| formula | symmetry | case | theory | remark | result | experiment |
|---|---|---|---|---|---|---|
| (011) As3 Fe4 Ge1 surface | Pm | - | r²SCAN | - | surface energy σ 1.04 J/m2 | - |
| S1 Si1 Te1 | C2/m | - | r²SCAN | - | calculated electronic band gap 1.63 eV | - |
| AgInTe2 | I-42d | - | HSE06 with spin-orbit coupling where it matters, over all directions | - | me* 0.08 m_0 | - |
| tetragonal strontium molybdate(VI) | - | - | r2SCAN+U | - | ΔEf -2.68 eV per atom | formation enthalpy -370 kcal/mol (298 K) |
| Hf5 N2 Zr2 | C2/m | - | the Boltzmann equation for a metal (r2SCAN, scaled by Ziman's formula, with PBEsol's spin-orbit correction) | - | electrical resistivity due to phonon scattering at 77 K in the Ziman approximation, using r2SCAN with any correction for spin-orbit interaction 26.93 μΩ·cm | - |
| Ga1 In1 Mg1 O4 | R3m | - | r²SCAN | - | ΔEf -2.25 eV per atom | - |
| Ge1 Na2 S3 | P-1 | - | r2SCAN+rVV10 | - | ρ 2.68 g/cm3; E_compound − E_competing phases 22 meV atom⁻¹; E_coh 3.57 eV per atom | Ge1 Na2 S3 (monoclinic, P21/c): density 2.51 g/cm³ |
| ZnAlAsS | R3m | - | r²SCAN | - | ρ 3.89 g/cm3; E_compound − E_competing phases 3 meV atom⁻¹; E_coh 3.52 eV per atom | - |
| KNiSbO4 | Cm | (100) surface, another cut | r2SCAN+U | may be polar | surface energy σ 1.23 J/m2 | - |
| Ag6 Ca1 Ge2 | P4/mmm | - | r2SCAN+rVV10 | - | B0 88 GPa | - |
| (001) Cd3 Na1 O4 Rb1 surface | Cm | - | r²SCAN | - | surface energy σ 0.59 J/m2 | - |
| Cu1 Hf1 S3 Tl1 | Cmcm | - | r²SCAN | - | ρ 7.00 g/cm3; E_compound − E_competing phases -66 meV atom⁻¹; E_coh 4.70 eV per atom | - |